First-principles data

| Formula | Space group | measured | Functional | Result |
|---|---|---|---|---|
| InSbSe4 | P2/m | - | Boltzmann equation in r2SCAN+rVV10 | Wigner coherence term as a fraction of the total lattice thermal conductivity at 300 K (r2SCAN, Boltzmann transport) 2.00 %; mean fractional phonon linewidth at T = 300 K from r²SCAN Boltzmann transport calculations 2.00 % |
| Cu2ZnGeTeSe3 | Cm | - | Boltzmann equation in r2SCAN | Wigner coherence term as a fraction of the total lattice thermal conductivity at 300 K (r2SCAN, Boltzmann transport) 1.67 %; mode-averaged phonon linewidth normalized by frequency at 300 K with the r2SCAN meta-GGA 2.1 % |
| Li2Cs2GeO4 | P-1 | - | Boltzmann equation in r2SCAN | Wigner coherence term as a fraction of the total lattice thermal conductivity at 300 K (r2SCAN, Boltzmann transport) 23.49 %; lattice thermal conductivity anisotropy ratio κ_max/κ_min at 300 K (BTE, r2SCAN) 1.78; smallest eigenvalue of the κL tensor at 300 K (r2SCAN-BTE) 0.73 W/(m·K); mean fractional phonon linewidth at T = 300 K from r²SCAN Boltzmann transport calculations 4.45 %; r²SCAN-calculated mean κph at 300 K 1.07 W/(m·K) |
| MgAg2SiTeS3 | Cm | - | Boltzmann equation in r2SCAN | Wigner coherence term as a fraction of the total lattice thermal conductivity at 300 K (r2SCAN, Boltzmann transport) 19.11 %; lattice thermal conductivity anisotropy ratio κ_max/κ_min at 300 K (BTE, r2SCAN) 2.13; smallest eigenvalue of the κL tensor at 300 K (r2SCAN-BTE) 0.53 W/(m·K); mode-averaged phonon linewidth normalized by frequency at 300 K with the r2SCAN meta-GGA 5.8 %; isotropic average of the lattice thermal conductivity tensor at 300 K (Boltzmann transport, r2SCAN meta-GGA) 0.76 W/(m·K) |
| Al3Sr3N5 | P-1 | - | Boltzmann equation in r2SCAN | Wigner coherence term as a fraction of the total lattice thermal conductivity at 300 K (r2SCAN, Boltzmann transport) 6.75 %; lattice thermal conductivity anisotropy ratio κ_max/κ_min at 300 K (BTE, r2SCAN) 1.36; smallest principal value of the lattice thermal conductivity tensor at 300 K calculated with the r²SCAN functional 4.74 W/(m·K); mean fractional phonon linewidth at T = 300 K from r²SCAN Boltzmann transport calculations 1.34 %; isotropic average of the lattice thermal conductivity tensor at 300 K (Boltzmann transport, r2SCAN meta-GGA) 5.39 W/(m·K) |
| CdMg3Te4 | P-43m | - | Boltzmann equation in r2SCAN+rVV10 | Wigner coherence term as a fraction of the total lattice thermal conductivity at 300 K (r2SCAN, Boltzmann transport) 1.46 %; lattice thermal conductivity anisotropy ratio κ_max/κ_min at 300 K (BTE, r2SCAN) 1.00; smallest principal value of the lattice thermal conductivity tensor at 300 K from r²SCAN with van der Waals interactions 6.62 W/(m·K); mean fractional phonon linewidth at T = 300 K from r²SCAN Boltzmann transport calculations 1.07 %; isotropic average of the lattice thermal conductivity tensor at 300 K (Boltzmann transport, r2SCAN meta-GGA) 6.62 W/(m·K) |
| Ga2SbP | I-42d | - | Boltzmann equation in r2SCAN | Wigner coherence term as a fraction of the total lattice thermal conductivity at 300 K (r2SCAN, Boltzmann transport) 0.50 %; lattice thermal conductivity anisotropy ratio κ_max/κ_min at 300 K (BTE, r2SCAN) 1.12; smallest eigenvalue of the κL tensor at 300 K (r2SCAN-BTE) 25.44 W/(m·K); mean fractional phonon linewidth at T = 300 K from r²SCAN Boltzmann transport calculations 0.50 %; isotropic average of the lattice thermal conductivity tensor at 300 K (Boltzmann transport, r2SCAN meta-GGA) 27.52 W/(m·K) |
| CuPt-ordered AlGaAs2 | R3m | Al0.5Ga0.5As (alloy, F-43m): thermal conductivity 11 W/(m K) (alloy) | Boltzmann equation in r2SCAN | Wigner coherence term as a fraction of the total lattice thermal conductivity at 300 K (r2SCAN, Boltzmann transport) 0.16 %; lattice thermal conductivity anisotropy ratio κ_max/κ_min at 300 K (BTE, r2SCAN) 1.18; smallest eigenvalue of the κL tensor at 300 K (r2SCAN-BTE) 39.25 W/(m·K); mean fractional phonon linewidth at T = 300 K from r²SCAN Boltzmann transport calculations 0.31 %; r²SCAN-calculated mean κph at 300 K 43.9 W/(m·K) |